First-principles data

Calculations on Ta5Rh (Cmmm) (+2% uniaxial strain along [100]) with BEEF-vdW yield a V/N of 17.6 Å³/atom. With PET-MAD-S 1.6 (machine-learned potential), we obtain for NbSiC2 (Pmc21) a V/N of 11.8 Å³/atom. Calculations on CoAuCuBi3 (P-3m1) (-1.6% biaxial strain in the (11-20) plane) with r2SCAN yield a V/N of 21.5 Å³/atom. Calculations on Mn2Al (I4/mmm) with HSE06 yield a V/N of 11.2 Å³/atom. Calculations on V3Co4Ge4 (Immm) with PET-OMat-S (machine-learned potential) yield a V/N of 13.3 Å³/atom. With rVV10, we obtain for C18H12N2S2 (P-1) (under an applied pressure of 4 GPa) a V/N of 8.9 Å³/atom. Calculations on ScIn2SiS2 (C2/c) (under an applied pressure of 1 GPa) with PET-OMat-S (machine-learned potential) yield a V/N of 22.0 Å³/atom. With r2SCAN, we obtain for Ga6AlN2As5 (Cm) a V/N of 18.9 Å³/atom. With PBEsol, we obtain for Hg2ZnSeTe2 (P3m1) a V/N of 30.5 Å³/atom. Calculations on HfTe (P4/nmm) ((001) biaxial strain, ε = +3.6%) with optPBE-vdW yield a V/N of 26.5 Å³/atom. With SevenNet-l3i5+D3(BJ) (machine-learned potential), we obtain for C6Br8O4 (P-1) (at 3 GPa) a V/N of 17.9 Å³/atom. Calculations on KBaP (F-43m) (-1.2% biaxial strain in the (110) plane) with HSE06 yield a V/N of 36.5 Å³/atom. With HSE06, we obtain for VGe2 (Pnma) a V/N of 15.0 Å³/atom. With r2SCAN, we obtain for CuAg3Zn2Si2S8 (P1) a V/N of 20.0 Å³/atom. With r²SCAN+D3(BJ), we obtain for RhTeBr (C2/m) a V/N of 25.0 Å³/atom. With PBEsol, we obtain for CoPdSi (P63/mmc) a V/N of 12.0 Å³/atom.